r²SCAN ΔSCF on r²SCAN+rVV10 geometries predicts that an N atom (in C6H18N3Zr; bonded to 2 C and Zr; one of 2 alike) of the adsorbed product of the step N-Zr(NEtMe)3* + NH3 → N-Zr(NH2)(NEtMe)2* + HNEtMe (earlier: Zr(NEtMe)4 binds at N-H and loses NEtMe as HNEtMe) on β-Si3N4(0001) with 6.0 NH2 and 6.0 NH per nm² (coverage 0.67 per nm²) (remark: its lab check passed, but had no case like this; the product may have lower forms) has a N 1s core ionization energy (relative to the vacuum level of the surface with no adsorbate, calibrated using one experimental peak) of 401.05 eV, a N 1s chemical shift referenced to the substrate's own N 1s line of 0.63 eV, an initial-state contribution to the N 1s core-level shift relative to the substrate peak of 0.41 eV and a N 1s XPS shift due to final-state effects, measured from the substrate's own peak of 0.22 eV.